Task: estimate the r²SCAN+SOC result for p-type carriers in Sr₂Ca₂Bi₂O in No. 139 (remark: The undoped crystal's own electrons and holes change the coefficient by 10 μV/K or more up to 10¹⁸ per cm³ at 900 K, and the second set's often at heavier doping and lower temperature too. Those values hang on the gap, and on giving electrons and holes the same relaxation time. r2SCAN usually makes a gap too narrow. HSE06 gives these bands a gap of 0.76 eV).
Answer: thermopower S with 1e+18 carriers/cm³ at 600 K 480 μV K⁻¹, thermopower S with 1e+19 carriers/cm³ at 600 K 292 μV K⁻¹ and thermopower S with 1e+20 carriers/cm³ at 600 K 127 μV K⁻¹

Q: What does r²SCAN give for MgAlON in No. 29?
A: The pressure shift rate of the highest-frequency vibrational mode is 5.0 cm-1/GPa, the Grüneisen parameter γi of the highest-wavenumber mode is 1.04, the minimum phonon Gruneisen parameter with a low-frequency cutoff of 50 cm-1 is -0.72 and the elastic bulk modulus is 161 GPa.